Computed values

At the r2SCAN meta-GGA level, ScInCO [R-3m, no. 166] shows a V/N of 14.0 A^3/atom.